## orthorhombic CsAlH₂ in No. 63, (100)-oriented surface, thickness t = 8.9 Å
HSE06 hybrid DFT results
IP: 2.46 eV

## tetragonal TiRh₂Sn in No. 139, (100)-oriented surface, thickness t = 4.1 Å
r2SCAN meta-GGA results
surface energy σ: 1.90 J/m²

## tetragonal Rh₄PdAl₅ in No. 123, (110)-oriented surface, thickness t = 6.3 Å
SG4 results
DOS within ~0.2 eV of E_F: 0.550 states/eV per atom

## monoclinic MgAgCl₃ in No. 11, (010)-oriented surface, thickness t = 13.0 Å
HISS results
calculated electronic band gap: 5.05 eV

## AlB2-type TiB₂, Bi dopant on a Ti site, substituted fraction x = 1/8
vdW-DF-cx results
remark: doubtful: it includes the strain energy of another functional's geometry
energy of substitution: 9.87 eV

## trigonal Co₂NiCu₃ in No. 156, (11-20)-oriented surface, thickness t = 4.9 Å
r2SCAN meta-GGA results
DOS within ~0.2 eV of E_F: 0.625 states/eV per atom
maximum atom-resolved spin moment: 2.150 μB

## tetragonal CsRbBrI in No. 123, Cl dopant on a Br site, substituted fraction x = 1/8
r2SCAN meta-GGA results
lattice constant a: 5.279 Å
lattice constant c: 7.306 Å
average distance from the impurity site to the 6 nearest atoms: 3.627 Å
relative change in volume per atom: -0.580 %

## monoclinic In₅Ga₃P₈ in No. 8, neutral In monovacancy (site 3 of 5), 32-site supercell, all Δμ = 0 relative to the elemental phases
r2SCAN+rVV10 results
remark: doubtful: it includes the strain energy of another functional's geometry
formation energy E_f: 4.56 eV

## Y12Ni6Sn in Im-3, Ag substituting for Ni, 1 in 12
GGA-PBEsol results
DOS within ~0.4 eV of E_F: 0.843 states/eV per atom

## monoclinic SrTeO₃ in No. 14, Bi dopant on a Te site, substituted fraction x = 1/8
HSE06 hybrid DFT results
lattice constant a: 6.840 Å
b-axis length: 7.234 Å
lattice constant c: 8.681 Å
average distance from the impurity site to the 3 nearest atoms: 2.021 Å
relative change in volume per atom: 0.374 %

## tetragonal Rh₂PtNi in No. 123
GGA-PBEsol results
lattice constant a: 3.744 Å
lattice constant c: 3.781 Å

## orthorhombic Pd₃Au₂Al in No. 65
GGA-PBEsol results
volume: 15.2 Å³ per atom

## tetragonal Ga₄AlP₄As in No. 82, neutral F interstitial, 30-site supercell, all Δμ = 0 relative to the elemental phases
SCAN+rVV10 results
remark: doubtful: it includes the strain energy of another functional's geometry
formation energy E_f: -1.26 eV

## rhombohedral CdHfO₃ in No. 148
GGA-PBEsol results
volume: 13.0 Å³ per atom

## TaFe in Pm-3m, (110) surface, 6.4 Å film
HISS results
remark: doubtful: it includes the strain energy of another functional's geometry
surface energy σ: 2.76 J/m²

## Sn3Ge11Si2 in P3m1, neutral Ge vacancy (site 6 of 11), 48-atom cell
HSE06 hybrid DFT results
remark: doubtful
total magnetization of the cell: 0.005 μB

## tetragonal Ta₅Mo₄Pt in No. 123, (101)-oriented surface, thickness t = 9.5 Å
optB88-vdW results
vacuum work function: 3.97 eV

## tetragonal HfAuAg in No. 129, (100)-oriented surface, thickness t = 10.3 Å
PET-OMAD-S (machine-learned potential) results
surface energy σ: 1.75 J/m²

## tetragonal HfTiTaPd in No. 99, (110)-oriented surface, thickness t = 9.1 Å
HSE06 hybrid DFT results
remark: doubtful: it includes the strain energy of another functional's geometry
surface energy σ: 2.06 J/m²

## monoclinic Ba₂Sr₃CaO₆ in No. 5
HSE06 hybrid DFT results
mean separation ⟨d⟩ between strontium and its 6 closest neighbors: 2.606 Å
mean separation ⟨d⟩ between barium and its 6 closest neighbors: 2.691 Å

## SiO2 in P212121, Fe substituting for Si (site 2 of 2), 1 in 8
r2SCANh results
calculated largest energy gap near the Fermi level: 2.315 eV
calculated occupied-unoccupied gap: 1.825 eV
total magnetization of the cell: 4 μB
maximum atom-resolved spin moment: 3.186 μB
measured: undoped SiO2 (phase not stated): band gap = 9.0 eV (300 K)

## monoclinic Ca₃Cu₃Ga₆SnSi₂ in No. 5
PET-OMAD-S (machine-learned potential) results
modulus of rigidity (Hill average): 25.43 GPa
isotropic Young's modulus in the Voigt–Reuss–Hill (VRH) scheme: 67.76 GPa
highest Gamma-point phonon wavenumber of the calculated cell: 368.3 cm⁻¹
excess enthalpy over a mechanical mixture of Imm2 CaCuGa₂Si and Imm2 CaCuGa₂Sn: -1.688 meV/atom
isotropic Poisson ratio (VRH): 0.332
polycrystalline longitudinal elastic wave velocity v_l: 4.305 km s⁻¹

## TiCo2NiSi2 in Pmn21
GGA-PBEsol results
DOS within ~0.4 eV of E_F: 0.772 states/eV per atom
modulus of rigidity (Hill average): 68.46 GPa
isotropic Young's modulus in the Voigt–Reuss–Hill (VRH) scheme: 184.9 GPa
isotropic Poisson ratio (VRH): 0.351
polycrystalline longitudinal elastic wave velocity v_l: 6.714 km s⁻¹
transverse elastic wave velocity in the polycrystal: 3.218 km s⁻¹

## triclinic Pb₂AuI₇ in No. 2, neutral Pb monovacancy, 30-site supercell, all Δμ = 0 relative to the elemental phases
HSE06 hybrid DFT results
remark: doubtful: it includes the strain energy of another functional's geometry
formation energy E_f: 2.96 eV